First-principles data

crystal	system	functional	shortest bond length Ge-Ge [Å]	longest bond length Ge-Ge [Å]	bond length Ge-N (to the adsorbate) [Å]
bare (100)-oriented germanium surface with asymmetric dimers in a primitive (2×2) pattern	surface Ge atom (bonded to 3 Ge, and to N of the adsorbate; 0.7 Å below the adsorbate-free surface's top heavy atom) beside intact adsorbed aniline, adsorbed at a surface density of 0.78 × 10¹⁴ per cm²	r2SCAN+rVV10	2.46	2.57	2.16